At the r²SCAN+rVV10 level, Rb3Ag2PbCl9 in P-3m1 shows an Ag-4d N(E$_{F}$) per eV per Ag atom of 0.87, a Pb-6s N(E$_{F}$) per eV per Pb atom of 0.20, a Pb-6p N(E$_{F}$) per eV per Pb atom of 0.079 and a Cl-3p N(E$_{F}$) per eV per Cl atom of 0.33.
According to DFT-r2SCAN, ScZn$_{3}$ in Cmcm has a Sc-3d N(E$_{F}$) per eV per Sc atom of 1.02 and a Zn-3d N(E$_{F}$) per eV per Zn atom of 0.009.
According to DFT-r2SCAN, LaAu$_{6}$Zn$_{6}$ in Immm has a La-5d N(E$_{F}$) per eV per La atom of 0.78, a La-4f N(E$_{F}$) per eV per La atom of 0.073, an Au-5d N(E$_{F}$) per eV per Au atom of 0.062 and a Zn-3d N(E$_{F}$) per eV per Zn atom of 0.007.
According to DFT-r2SCAN, Zr$_{2}$NiGe in P2$_{1}$/m has a Zr-4d N(E$_{F}$) per eV per Zr atom of 1.02, a Ni-3d N(E$_{F}$) per eV per Ni atom of 0.53, a Ge-4s N(E$_{F}$) per eV per Ge atom of 0.017 and a Ge-4p N(E$_{F}$) per eV per Ge atom of 0.24.
According to DFT-r2SCAN, Pd8Al2Sb in Imm2 has a Pd-4d N(E$_{F}$) per eV per Pd atom of 0.28, an Al-3p N(E$_{F}$) per eV per Al atom of 0.41, a Sb-5s N(E$_{F}$) per eV per Sb atom of 0.12 and a Sb-5p N(E$_{F}$) per eV per Sb atom of 0.47.
According to DFT-r2SCAN, Hf$_{5}$FeRu$_{4}$ in P4/mmm has a Hf-5d N(E$_{F}$) per eV per Hf atom of 0.19, a Fe-3d N(E$_{F}$) per eV per Fe atom of 0.31 and a Ru-4d N(E$_{F}$) per eV per Ru atom of 0.13.
According to DFT-r2SCAN, LaNiSiH in P4/nmm has a La-5d N(E$_{F}$) per eV per La atom of 0.83, a La-4f N(E$_{F}$) per eV per La atom of 0.10, a Ni-3d N(E$_{F}$) per eV per Ni atom of 0.65, a Si-3p N(E$_{F}$) per eV per Si atom of 0.45 and a H-1s N(E$_{F}$) per eV per H atom of 0.024.
At the DFT-r2SCAN level, SrMgZnGa$_{2}$ in I$\bar{4}$m2 shows a Sr-4d N(E$_{F}$) per eV per Sr atom of 0.38, a Zn-3d N(E$_{F}$) per eV per Zn atom of 0.011, a Ga-4s N(E$_{F}$) per eV per Ga atom of 0.035 and a Ga-4p N(E$_{F}$) per eV per Ga atom of 0.56.
According to DFT-r2SCAN, MgPd$_{6}$Au$_{5}$ in Cmmm has a Pd-4d N(E$_{F}$) per eV per Pd atom of 0.26 and an Au-5d N(E$_{F}$) per eV per Au atom of 0.14.
At the DFT-r2SCAN level, CoAu$_{3}$Sn$_{6}$ in P2$_{1}$/c shows a Co-3d N(E$_{F}$) per eV per Co atom of 0.89, an Au-5d N(E$_{F}$) per eV per Au atom of 0.087, a Sn-5s N(E$_{F}$) per eV per Sn atom of 0.070 and a Sn-5p N(E$_{F}$) per eV per Sn atom of 0.36.
According to r²SCAN+rVV10, KNp$_{2}$Se$_{6}$ in Immm has a Np-6d N(E$_{F}$) per eV per Np atom of 0.078, a Np-5f N(E$_{F}$) per eV per Np atom of 1.30 and a Se-4p N(E$_{F}$) per eV per Se atom of 0.13.
According to r²SCAN+rVV10, PtAuBi6 in R-3 has a Pt-5d N(E$_{F}$) per eV per Pt atom of 0.16, an Au-5d N(E$_{F}$) per eV per Au atom of 0.065, a Bi-6s N(E$_{F}$) per eV per Bi atom of 0.029 and a Bi-6p N(E$_{F}$) per eV per Bi atom of 0.49.
According to DFT-r2SCAN, MgHg in Pm-3m has a Hg-5d N(E$_{F}$) per eV per Hg atom of 0.010.
At the DFT-r2SCAN level, Ca$_{3}$Ir$_{2}$Zn$_{9}$ in Immm shows a Ca-3d N(E$_{F}$) per eV per Ca atom of 0.48, an Ir-5d N(E$_{F}$) per eV per Ir atom of 0.57 and a Zn-3d N(E$_{F}$) per eV per Zn atom of 0.009.
According to DFT-r2SCAN, Hf$_{2}$ZrPd$_{2}$Cu$_{2}$As$_{4}$ in Pm has a Hf-5d N(E$_{F}$) per eV per Hf atom of 0.71, a Zr-4d N(E$_{F}$) per eV per Zr atom of 0.93, a Pd-4d N(E$_{F}$) per eV per Pd atom of 0.24, a Cu-3d N(E$_{F}$) per eV per Cu atom of 0.095, an As-4s N(E$_{F}$) per eV per As atom of 0.016 and an As-4p N(E$_{F}$) per eV per As atom of 0.15.
According to DFT-r2SCAN, Dy$_{2}$MgSi$_{2}$ in P4/mbm has a Dy-5d N(E$_{F}$) per eV per Dy atom of 0.49 and a Si-3p N(E$_{F}$) per eV per Si atom of 0.15.